Computed values

formula & symmetry & system & theory & remark & result \\
\hline
4H-silicon carbide & - & vacant carbon site next to a scandium-for-silicon substitution, hk pair with h on the C sublattice and k on the Si sublattice, net magnetic moment 0 μB when the charge is -1 and 1 μB when it is -2 & HISS & the spin is unsure; a lower electronic state was found; such values missed their lab check & free-to-bound emission linewidth at 0 K (hole capture in charge state -2) 0.41 eV \\
wurtzite AlN & P63mc & Sb on N's site, net spin 1 μB at charge +5 and 0 μB at charge +4, in a metastable form at charge +4 & HSE06 & one charge is never the lowest (negative U); the spin is unsure; an unsure charge correction; such values missed their lab check & PL FWHM (0 K, electron capture, initial charge +5) 0.41 eV \\